Simulation summary

[LAK] CaGaP2O8 in C2/m: density of states within about 0.4 eV of the Fermi energy = 0.544 states/eV per atom